compound & case & method & remark & result \\
\hline
Si(100)-2×1 with the dangling bond of every dimer atom saturated by one Cl & etch step FNO(g) → F (held as an anion, near the surface but with no covalent bond to it) + NO (near the surface, with no covalent bond to it), with none of the surface's bonds parted, where the NO is held as a cation (the first reaction of FNO near the Si-Si back bond of (*Si)2(*SiCl)SiCl), cell area 1.18 nm² & transition-state theory on rev-vdW-DF2//r²SCAN+rVV10 & r2SCAN+rVV10 missed its lab check on barriers; a lower path may exist; another bond may react more easily; the saddle may be that of another motion & log base 10 of the number of barrier crossings per second per open site from the gas at 25 °C and 1 Torr 2.8; log base 10 of the number of barrier crossings per second per open site from the gas at 250 °C and 1 Torr 2.4; log base 10 of the number of barrier crossings per second per open site from the gas at 600 °C and 1 Torr 2.3; log10 of the rate constant in s⁻¹ for passage from the adsorbed state through the TS at 25 °C 11.9 \\
hydroxylated α-cristobalite SiO₂(101) with 4.9 single silanols per nm² & reaction O-Co(iPr-amd)* + H2 → O-CoH* + HiPr-amd (co-reactant's ligand exchange; following O-H* + Co(iPr-amd)2 → O-Co(iPr-amd)* + HiPr-amd; the grafted Co is bonded to one O and one OH of the surface; iPr-amd = N,N'-diisopropylacetamidinato), 1.63 nm² supercell & transition-state theory on RPBE//r²SCAN+rVV10 & r2SCAN+rVV10 missed its lab check on barriers; the reference surface isn't in its lowest form; the reference surface relaxed to a lower form & decadic logarithm of the rate per available site in 1/s, from the gas phase over the barrier, at 1 Torr and 100 °C -5.7; decadic logarithm of the rate per available site in 1/s, from the gas phase over the barrier, at 1 Torr and 200 °C -3.7; decadic logarithm of the rate per available site in 1/s, from the gas phase over the barrier, at 1 Torr and 300 °C -2.4; decadic logarithm of the rate per available site in 1/s, from the gas phase over the barrier, at 1 Torr and 400 °C -1.5 \\